TiTaSi₂ in R3̄m, No. 166, -1% biaxial strain parallel to (0001) by PET-OMat-S (machine-learned potential) → strain energy 0.754 meV atom⁻¹, average in-plane stress (tensile positive) -0.792 GPa